Computed values

We ran HSE06 hybrid DFT on neutral antisite Ni on the Pt sublattice in rhombohedral CaNiPt3O8 (R-3m) (pure-element reservoirs, 26-atom supercell) and found that its formation energy E_f is -0.3 eV.